Simulation summary

compound; case; functional; result
(111) face of bare copper; ordered monolayer of the carboxylic acid C8H8O2 (R-COOH → RCOO* + ½ H2, R = benzyl), packing density 3.64 molecules/nm², 1 per supercell; rev-vdW-DF2; "average number of bonds between adsorbate and surface, Nb 2 per molecule; average distance from the adsorbate's O to the surface Cu atoms it is bonded to 2.00 angstrom"
hydroxylated monoclinic HfO2(001), with 7.6 bridging OH per nm²; ordered monolayer of the aminosilane C10H17NSi (O-H* + R-SiMe2(NMe2) → O-SiMe2R* + HNMe2, R = phenyl), 2.53 molecules per nm², 2 per cell; rev-vdW-DF2; "average number of bonds between adsorbate and surface, Nb 1 per molecule; average distance from the adsorbate's Si to the surface O atoms it is bonded to 1.69 angstrom"